First-principles data

Crystal & Space group & Method & Result \\
\hline
C₆H₆CdN₁₀O₂S & P1̄, triclinic & r2SCAN+rVV10 shifted to the HSE06 gap & threshold energy for direct absorption of 1 per micrometer 4.23 eV; computed blueshift of the absorption onset from the bandgap 0.02 eV; threshold energy for direct absorption of 10 per micrometer 5.13 eV; direct-transition absorption coefficient α(589 nm) 0.00 per μm; theoretical maximum power conversion efficiency of a 0.5 μm thick solar cell from direct absorption 0.0 % \\
HfNb₄Mn₅ & P4/mmm, tetragonal & r2SCAN meta-GGA & average atomic basin volume of hafnium from Bader analysis 13.8 Å^3; average atomic basin volume of niobium from Bader analysis 14.3 Å^3; average atomic basin volume of manganese from Bader analysis 14.7 Å^3 \\
RbTiP2O7 & P21/c & r2SCAN+U & absolute value of the nuclear quadrupole coupling constant of titanium 37.6 MHz; frequency of the uppermost Ti NQR line 8.05 MHz \\
FeOTe & Pmma & r2SCAN+rVV10 & mean atoms-in-molecules (AIM) charge on Fe 1.42 e; mean atoms-in-molecules (AIM) charge on O -1.29 e; mean atoms-in-molecules (AIM) charge on Te -0.14 e \\
Sb₂AsSe & Cm, monoclinic & r2SCAN+rVV10 & reflectivity for light of wavelength 450 nm 61 %; reflectivity for light of wavelength 550 nm 61 %; reflectivity for light of wavelength 633 nm 59 %; reflectivity for light of wavelength 650 nm 59 % \\
Cs₂UO₂Se₂ & C2/m, monoclinic & r2SCAN shifted to the HSE06 gap+SOC & 589 nm refractive index along an indicatrix axis inclined at 20° to a 2.02; index of refraction at 589 nm for light polarized 10° from the c-axis 2.38; refractive index n along [010] at λ = 589 nm 2.95 \\
LaPdAu & P-62m & r2SCAN meta-GGA & partial DOS of La 5d states at EF per eV and La atom 0.74; partial DOS of La 4f states at EF per eV and La atom 0.076; partial DOS of Pd 4d states at EF per eV and Pd atom 0.10; partial DOS of Au 5d states at EF per eV and Au atom 0.056 \\
ZrIr₃B₂ & P6/mmm, hexagonal & r2SCAN meta-GGA & reflectivity for light of wavelength 450 nm 52 %; reflectivity for light of wavelength 550 nm 53 %; reflectivity for light of wavelength 633 nm 54 %; reflectivity for light of wavelength 650 nm 55 % \\
Mg3IO6 & R-3 & r2SCAN meta-GGA & r2SCAN gap without SOC 1.59 eV \\
AcNiSn2 & Cmcm & r2SCAN meta-GGA & average atomic basin volume of actinium from Bader analysis 26.7 Å^3; average atomic basin volume of nickel from Bader analysis 17.2 Å^3; average atomic basin volume of tin from Bader analysis 27.9 Å^3 \\
KLi₂ScCl₆ & R3, rhombohedral & r2SCAN meta-GGA & volume 23.7 A^3/atom \\
CsAlP₂Se₂S₅ & C2, monoclinic & r2SCAN+rVV10 & computed direct band gap 2.55 eV \\